Computed values

MACE-MPA-0 (machine-learned potential) run on CsGa5S8 (C2/m) (remark: doubtful: it relaxed to a cell whose proportions differ from the given one's by over 8%; without LO-TO splitting) finished: highest-frequency Γ mode without LO–TO splitting = 358 cm^-1